First-principles data

| crystal | space group | case | theory | remark | result |
|---|---|---|---|---|---|
| cubic cadmium sulphide | F-43m | substitutional Na impurity at the Cd site | HSE06 | this charge state isn't settled | d<sub>min</sub>(Na–S), q = +1 2.56 Å; off-center distance of the Na dopant, charge state +1 0.71 Å |
| 3R-molybdenum disulphide | - | substitutional Na impurity at the Mo site | DD-RSH-CAM | - | d<sub>min</sub>(Na–S), q = 0 2.57 Å; off-center distance of the Na dopant, charge state 0 0.06 Å; d<sub>min</sub>(Na–S), q = -1 2.57 Å; off-center distance of the Na dopant, charge state -1 0.03 Å; d<sub>min</sub>(Na–S), q = -2 2.56 Å; off-center distance of the Na dopant, charge state -2 0.04 Å |
| 2H-tungsten disulphide | P6<sub>3</sub>/mmc | Na in an interstitial position | r²SCAN+rVV10 | - | d<sub>min</sub>(Na–S), q = +1 2.54 Å |